aluminum-doped tetragonal ZrO₂ (space group P42/nmc) with Al on 12.5% of its cation sites and compensating vacancies on 3.12% of its O sites, on a (001) polar-phase template at 0% epitaxial strain, in its own energetically favored orientation, one Zr₂₈Al₄O₆₂ quasirandom configuration
functional: DFT-r2SCAN
remark: not checked against measurements; the tetragonal cell is distorted, and is tetragonal only on average
shortest edge of the pseudocubic cell: 5.037 Å
middle edge of the pseudocubic cell: 5.072 Å
longest edge of the pseudocubic cell: 5.267 Å

antipolar orthorhombic Pbca HfO₂ with a barium cation fraction of 6.25% and a compensating oxygen-vacancy concentration of 3.12% of O sites, on a (111) polar-phase template at +2% epitaxial strain, in its own energetically favored orientation, one Hf₃₀Ba₂O₆₂ quasirandom configuration
functional: r2SCAN+rVV10
remark: not checked against measurements
shortest edge of the pseudocubic cell: 5.034 Å
middle edge of the pseudocubic cell: 5.154 Å
longest edge of the pseudocubic cell: 5.315 Å

tetragonal (P42/nmc) ZrO₂ co-doped with La on 3.12% and Sc on 3.12% of the cation sites, with compensating vacancies on 1.56% of the O sites, fully relaxed Zr₃₀LaScO₆₃ supercell, one special quasi-random structure
functional: r2SCAN+rVV10
remark: not checked against measurements
shortest edge of the pseudocubic cell: 5.102 Å
middle edge of the pseudocubic cell: 5.105 Å
longest edge of the pseudocubic cell: 5.197 Å

tetragonal (P42/nmc) HfO₂ co-doped with La on 3.12% and Y on 3.12% of the cation sites, with compensating vacancies on 1.56% of the O sites, fully relaxed Hf₃₀LaYO₆₃ supercell, one special quasi-random structure
functional: r2SCAN+rVV10
remark: not checked against measurements; the tetragonal cell is distorted, and is tetragonal only on average
shortest edge of the pseudocubic cell: 5.090 Å
middle edge of the pseudocubic cell: 5.092 Å
longest edge of the pseudocubic cell: 5.168 Å

antipolar orthorhombic (Pbca) ZrO2 with Ga on 12.5% of the cation sites and compensating vacancies on 3.12% of the O sites, clamped to the polar phase's (111) plane at -2% biaxial strain, in its own lowest orientation, one quasi-random Zr28Ga4O62 cell
functional: DFT-PBEsol
remark: not checked against measurements
shortest edge of the pseudocubic cell: 4.990 Å
middle edge of the pseudocubic cell: 5.039 Å
longest edge of the pseudocubic cell: 5.190 Å

antipolar orthorhombic (Pbca) Hf0.5Zr0.5O2 with Ho on 18.8% of the cation sites and compensating vacancies on 4.69% of the O sites, stress-free, one quasi-random Hf13Zr13Ho6O61 cell
functional: DFT-r2SCAN
remark: not checked against measurements; the antipolar phase is strongly distorted; a more distorted form of the stress-free antipolar phase is lower
shortest edge of the pseudocubic cell: 5.111 Å
middle edge of the pseudocubic cell: 5.157 Å
longest edge of the pseudocubic cell: 5.232 Å

Al/Mo co-doped tetragonal HfO₂ (P42/nmc) with 12.5% Al and 6.25% Mo on the cation sites, fully relaxed Hf₂₆Al₄Mo₂O₆₄ supercell, one special quasi-random structure
functional: DFT-r2SCAN
remark: not checked against measurements; the tetragonal cell is distorted, and is tetragonal only on average
shortest edge of the pseudocubic cell: 5.015 Å
middle edge of the pseudocubic cell: 5.040 Å
longest edge of the pseudocubic cell: 5.223 Å

antipolar orthorhombic Pbca Hf₀.₅Zr₀.₅O₂ with a lithium cation fraction of 6.25% and a compensating oxygen-vacancy concentration of 4.69% of O sites, fully relaxed Hf₁₅Zr₁₅Li₂O₆₁ supercell, one special quasi-random structure
functional: DFT-PBEsol
remark: not checked against measurements
shortest edge of the pseudocubic cell: 4.993 Å
middle edge of the pseudocubic cell: 5.097 Å
longest edge of the pseudocubic cell: 5.216 Å